With HSE06-D3(BJ)//r2SCAN+rVV10, we obtain for the reaction Zr* + F* + H(Me2amd)(g) → Zr(Me2amd)* + HF(g) (Me2amd = N,N'-dimethylacetamidinate) at a top Zr atom (originally bonded to 6 F) on β-ZrF$_4$ ($\bar{1}$11) surface (cell area 1.80 nm²) (remark: not checked against measurements) a reaction energy of the ligand's uptake of -0.25 eV. Calculations on the reaction Si-O + HF → Si-F + H-O of one molecule with one Si-O bond in OSG (SiCOH) with one methyl group per Si atom (modeled as Si$_{22}$C$_{22}$O$_{33}$H$_{66}$) (one site picked for a low-lying TS, d(Si–O) = 1.64 Å, ∠Si–O–Si = 137°, attacked Si bound to 2 O + 2 C, leaving O to 2 Si) with transition-state theory on r2SCAN+rVV10 (remark: not checked against measurements; the glass is a bond-switching model; the highest of 2 saddles; no tunnelling or back reaction) yield a log10 of the prefactor in s⁻¹ (including the zero-point term, 25 °C) of 12.7, a log10 of the rate constant in s⁻¹ (once the molecule is beside the bond, 400 °C) of 4.2, a log10 of the rate per bond in s⁻¹ (in equilibrium with the gas at 1 bar, 400 °C) of 0.9, a log10 of the prefactor in s⁻¹ (including the zero-point term, 400 °C) of 12.3, a log10 of the rate constant in s⁻¹ (once the molecule is beside the bond, 900 °C) of 7.5 and a log10 of the rate per bond in s⁻¹ (in equilibrium with the gas at 1 bar, 900 °C) of 2.9.